Simulation summary

| formula | symmetry | method | remark | highest zone-center phonon [cm-1] |
|---|---|---|---|---|
| tetragonal Pb3MgS4 | P4/mmm, no. 123 | PET-MAD-S 1.6 (machine-learned potential) | without LO-TO splitting | 296 |